scalar-relativistic Hartree-Fock run on an isolated pair of neutral S and I atoms, lowest electronic state found, relative to the separate atoms (remark: not checked against measurements) finished: two-body interaction energy at 2 Å separation = 0.651 eV, two-body interaction energy at 2.2 Å separation = -0.579 eV
r2SCAN on HSE06 geometries run on 4H-silicon carbide (P6_3mc), oxygen interstitial paired with an oxygen atom occupying a carbon lattice site, 4H polytype, charge +1, spin 1/2, on the hexagonal site of C, about Cs symmetry, nucleus: Si with 3 C at 1.87 to 1.89 Å, with the most spin (remark: this charge is never the stable one) finished: spin-up minus spin-down electron count in the atom's Voronoi cell = 0.477 electrons
B3LYP-D4/C-PCM run on second transition state in the aqueous cleavage of the Si-Si bond of Si(OH)3-SiH2BH3⁻ (a cluster model of boron-doped silicon) by HF, 3 further explicit waters, etchant at 1 mol/L, associative path; at this point: Si-Si breaks and 2 H transfers finished: r(Si–Si_leaving) = 3.191 Å, unsigned wavenumber of the imaginary mode = 252 cm^-1
binary-encounter-Bethe (BEB) theory on Hartree-Fock orbitals with an ωB97M-V threshold run on gaseous NiHBr, name: bromohydridonickel (remark: not checked against measurements; Hartree-Fock's electronic state may differ from DFT's) finished: ⟨σ_ion v⟩ for Maxwellian electrons at kT_e = 2 eV = 2.8e-16 m³/s, ⟨σ_ion v⟩ for Maxwellian electrons at kT_e = 3 eV = 2.3e-15 m³/s, ⟨σ_ion v⟩ for Maxwellian electrons at kT_e = 5 eV = 1.4e-14 m³/s, ⟨σ_ion v⟩ for Maxwellian electrons at kT_e = 10 eV = 6.3e-14 m³/s
HSE06 on r2SCAN geometries run on underdense amorphous InGaZnO4 of density 4.75 g/cm³, In atom (neighbours O at 2.07, 2.10, 2.14, 2.22 and 2.24 Å; nearest metal Zn at 3.17 Å; 4.54 Å from the defect) at an O vacancy (charge +1; the missing O was bonded to 2 In and 1 Ga; nearest metals Ga at 1.8 Å, In at 2.3 Å, In at 2.6 Å, Zn at 2.7 Å and Ga at 3.1 Å) (remark: a learned potential made the glass; this form is never the stable one in HSE06) finished: spin-up minus spin-down s-electron count in the atomic PAW sphere = 0.003 electrons, n_p↑ − n_p↓ within the atomic PAW sphere = 0.001 electrons, d-orbital spin population in the atom's PAW sphere = 0.000 electrons
ωB97M-V//ωB97X-D3(BJ) run on the gas-phase dissociation In(SiH3)2⁻ → In(SiH3) + SiH3⁻ (remark: not checked against measurements) finished: dissociation energy D_0 = 1.85 eV
r2SCAN run on ZrN (Fm-3m), free-standing 0.44 nm diameter [111] nanowire, 10 atoms per repeat, as Zr5N5 (remark: magnetic here, unlike the bulk, perhaps spuriously) finished: mean relative bond-length change Δd/d_0 on relaxing the ideal bulk-truncated structure = -10.3 %, maximum internuclear distance across the wire = 3.4 Å
HISS run on aluminum nitride, silicon atom occupying a nitrogen lattice site, N↑ − N↓ equivalent to 2 μB at q = +1 and 1 μB at q = 0 (remark: such values missed their lab check) finished: reorganization energy in charge state +1, from the optimized geometry of charge state 0 = 0.82 eV, electron–phonon coupling strength (Huang–Rhys factor) in charge state +1, from the geometry of charge state 0 = 17, accepting-mode phonon energy ħΩ for charge state +1, along the +1/0 configuration coordinate = 42 meV, reorganization energy in charge state 0, from the optimized geometry of charge state +1 = 0.85 eV, electron–phonon coupling strength (Huang–Rhys factor) in charge state 0, from the geometry of charge state +1 = 15, accepting-mode phonon energy ħΩ for charge state 0, along the +1/0 configuration coordinate = 48 meV
RPBE//rev-vdW-DF2 run on H atom transfer from adsorbed H2O to the Si-terminated C54-TiSi2(111) surface, leaving OH* (remark: not checked against measurements) finished: reaction energy at infinite separation of the adsorbed species = -0.62 eV
ωB97M-V//ωB97X-D3(BJ) run on gas-phase ligand-exchange reaction SiF4 + SiH2Cl2 → SiClF3 + SiH2ClF finished: Eckart transmission coefficient for the highest-energy transition state at 100 °C = 1, Eckart transmission coefficient for the highest-energy transition state at 200 °C = 1, Eckart transmission coefficient for the highest-energy transition state at 300 °C = 1, Eckart transmission coefficient for the highest-energy transition state at 400 °C = 1
harmonic transition-state theory on rev-vdW-DF2 run on H-transfer step from adsorbed CH2C(CH)OH to the Cu(111) surface, CH2C(CH)OH* → CH2C(CH)O* + H* (remark: this method missed its lab check on barriers) finished: 200 °C forward rate constant, log10(k/s⁻¹) = 1.1, 300 °C forward rate constant, log10(k/s⁻¹) = 3.1, 400 °C forward rate constant, log10(k/s⁻¹) = 4.6, log10 of the reverse rate constant in s⁻¹ at 300 °C, per site at unit coverages = 6.4
r2SCAN + Landauer transport run on the (332)[1-10] symmetric tilt grain boundary in C11b WSi2 (remark: this method missed its lab check on pure metals' clean boundaries; sensitive to the cell, as the crystal has few channels) finished: areal resistance = 32.9 fΩ m², average probability of electron reflection = 81.8 %, G/A (Landauer) = 0.02485 ×10¹⁵ S/m²